DFT results

Ru2Si(001) (Pnma) on a CaSnO3(01-12) (R-3) substrate, fit 2
functional: r2SCAN+rVV10
d_min (film–substrate): 1.67 Å
interface dipole barrier: 1.05 eV

Pt(100) (Fm-3m) on a SrMnO3(100) (Pm-3m) substrate
functional: r2SCAN+rVV10
d_min (film–substrate): 2.08 Å
interface dipole barrier: -0.454 eV

MoO2(001) (P42/mnm) on a SnO2(100) (P42/mnm) substrate, fit 3
functional: r2SCAN+rVV10
d_min (film–substrate): 1.83 Å
interface dipole barrier: -1.78 eV

NiSi(011) (Pnma) on a LaAsTe(001) (Pnma) substrate
functional: r2SCAN+rVV10
d_min (film–substrate): 2.50 Å
interface dipole barrier: 1.01 eV

V(100) (Im-3m) on an AlGa3N4(010) (Cm) [wurtzite (11-20)] substrate
functional: r2SCAN+rVV10
d_min (film–substrate): 1.89 Å
interface dipole barrier: -0.102 eV

YMg(100) (Pm-3m) on an InGaO3(0001) (P63/mmc) substrate
functional: r2SCAN+rVV10
d_min (film–substrate): 1.95 Å
interface dipole barrier: -1.15 eV

ZrN(100) (Fm-3m) on an IrF3(01-12) (R-3c) substrate
functional: r2SCAN+rVV10
d_min (film–substrate): 2.20 Å
interface dipole barrier: -5.22 eV

Cr(100) (Im-3m) on a KO(010) (Cmce) substrate
functional: r2SCAN+rVV10
d_min (film–substrate): 2.08 Å
interface dipole barrier: 3.11 eV